Computed values

Formula & Space group & Theory & Remark & Result \\
\hline
Nb-Re compound NbRe$_2$ & I4/mmm & PBE & doubtful & mean Fermi velocity 5.917 10⁵ m/s \\
SbB5P6 & Amm2 & GFN1-xTB (tight binding) & - & density of states within about 0.4 eV of the Fermi level 0.231 states/eV per atom \\